Compound & Space group & Method & Remark & Energy of mixing from PdZn5 and PtZn5 in the Cmmm structure [meV/atom] \\
\hline
PdPtZn₁₀ & C2/m & rev-vdW-DF2 & doubtful: it includes the strain energy of another functional's geometry & -0.403 \\